Simulation summary

Calculations on one H2O molecule in amorphous Na2Si2O5 (at one cell's lowest site, centred 0.79 Å from the nearest atom of the undisturbed glass, closest contact H to O 1.51 Å, at rest) with r2SCAN+rVV10 (remark: a learned potential made the glass; bonds of the glass change; for the intact gas, which may also react with the glass) yield a harmonic vibrational frequency of the guest's highest mode with the glass atoms frozen of 3400 cm^-1, a 2nd highest harmonic frequency from the guest-only partial Hessian of 2630 cm^-1, a 3rd highest harmonic eigenfrequency of the guest with the glass immobilised of 1650 cm^-1, a 4th highest harmonic frequency of the guest (host atoms fixed) of 1100 cm^-1, a 5th highest harmonic frequency of the guest (host atoms fixed) of 860 cm^-1 and a 6th highest harmonic frequency of the guest (host atoms fixed) of 760 cm^-1.
With r2SCAN+rVV10, we obtain for one Ar atom in GeSe (amorphous) (most stable site in a single supercell, center 3.42 Å from the nearest unperturbed host atom, shortest guest–host distance d(Ar–Se) = 3.55 Å, static) (remark: a learned potential made the glass) a harmonic vibrational frequency of the guest's highest mode with the glass atoms frozen of 80 cm^-1, a 2nd highest harmonic frequency from the guest-only partial Hessian of 70 cm^-1 and a 3rd highest harmonic eigenfrequency of the guest with the glass immobilised of 60 cm^-1.
Calculations on one He atom in CaMgSi2O6 (amorphous) (at one cell's bottleneck, in a ring of 3 Ca, 1 Mg, 2 Si and 6 O atoms, centred 1.56 Å from the nearest atom of the undisturbed glass, closest contact He to O 2.15 Å, at the transition state) with r2SCAN+rVV10 (remark: a learned potential made the glass; bonds of the glass change) yield a harmonic vibrational frequency of the guest's highest mode with the glass atoms frozen of 610 cm^-1 and a 2nd highest harmonic frequency from the guest-only partial Hessian of 430 cm^-1.
Calculations on one H2O molecule in La2Si2O7 (amorphous) (most stable site in a single supercell, center 2.52 Å from the nearest unperturbed host atom, shortest guest–host distance d(H–O) = 1.66 Å, static) with r2SCAN+rVV10 (remark: a learned potential made the glass; for the intact gas, which may also react with the glass) yield a harmonic vibrational frequency of the guest's highest mode with the glass atoms frozen of 3360 cm^-1, a 2nd highest harmonic frequency from the guest-only partial Hessian of 3190 cm^-1, a 3rd highest harmonic eigenfrequency of the guest with the glass immobilised of 1660 cm^-1, a 4th highest harmonic frequency of the guest (host atoms fixed) of 820 cm^-1, a 5th highest harmonic frequency of the guest (host atoms fixed) of 750 cm^-1 and a 6th highest harmonic frequency of the guest (host atoms fixed) of 690 cm^-1.
Calculations on one H2O molecule in Nb2O5 (amorphous) (most stable site in a single supercell, center 2.54 Å from the nearest unperturbed host atom, shortest guest–host distance d(H–O) = 1.55 Å, static) with r2SCAN+rVV10 (remark: a learned potential made the glass; for the intact gas, which may also react with the glass) yield a 7th highest harmonic frequency of the guest (host atoms fixed) of 380 cm^-1, a 8th highest harmonic frequency of the guest (host atoms fixed) of 200 cm^-1 and a 9th highest harmonic frequency of the guest (host atoms fixed) of 180 cm^-1.
Calculations on one Kr atom in SnO2 (amorphous) (most stable site in a single supercell, center 2 Å from the nearest unperturbed host atom, shortest guest–host distance d(Kr–O) = 2.74 Å, static) with r2SCAN+rVV10 (remark: a learned potential made the glass; bonds of the glass change) yield a harmonic vibrational frequency of the guest's highest mode with the glass atoms frozen of 190 cm^-1, a 2nd highest harmonic frequency from the guest-only partial Hessian of 110 cm^-1 and a 3rd highest harmonic eigenfrequency of the guest with the glass immobilised of 80 cm^-1.
With r2SCAN+rVV10, we obtain for one H2O molecule in amorphous Si30B8O72 (borosilicate glass, 4 B : 15 Si) (at one cell's bottleneck, in a ring of 6 Si, 4 B and 10 O atoms, centred 1.55 Å from the nearest atom of the undisturbed glass, closest contact H to O 1.86 Å, at the transition state) (remark: the glass is a bond-switching model; a lower path may be missing) a harmonic vibrational frequency of the guest's highest mode with the glass atoms frozen of 3780 cm^-1, a 2nd highest harmonic frequency from the guest-only partial Hessian of 3670 cm^-1, a 3rd highest harmonic eigenfrequency of the guest with the glass immobilised of 1620 cm^-1, a 4th highest harmonic frequency of the guest (host atoms fixed) of 610 cm^-1, a 5th highest harmonic frequency of the guest (host atoms fixed) of 420 cm^-1 and a 6th highest harmonic frequency of the guest (host atoms fixed) of 310 cm^-1.
Calculations on one Kr atom in organosilicate glass (SiCOH) with one methyl group to each Si (modelled as Si22C22O33H66) (at one cell's lowest site, centred 2.09 Å from the nearest atom of the undisturbed glass, closest contact Kr to H 2.81 Å, at rest) with r2SCAN+rVV10 (remark: the glass is a bond-switching model) yield a harmonic vibrational frequency of the guest's highest mode with the glass atoms frozen of 60 cm^-1, a 2nd highest harmonic frequency from the guest-only partial Hessian of 50 cm^-1 and a 3rd highest harmonic eigenfrequency of the guest with the glass immobilised of 30 cm^-1.